First-principles data

When GaCl3 adsorbed on a full inhibitor layer of (dimethylamino)trimethylsilane (bound by SiMe3(NMe2) + H* → SiC3H9* + C2H7N; 2.7 per nm²) on non-crystalline Al2O3 with 7.2 surface OH groups per square nanometer (surface cell area 1.11 nm², p = 10 Pa) is calculated with transition-state theory on r2SCAN+rVV10 (remark: not checked against measurements; one patch of a glass that a learned potential made; the slab has a lower form; with estimated vibrations), the log10 θ_eq of the intact molecule at 250 °C, neglecting reactions is -0.8.

When 1-octanethiol adsorbed on clean TiN(100) (surface cell area 1.78 nm², p = 10 Pa) is calculated with transition-state theory on optB88-vdW//r2SCAN+rVV10 (remark: not checked against measurements), the log10 θ_eq of the intact molecule at 250 °C, neglecting reactions is -0.9.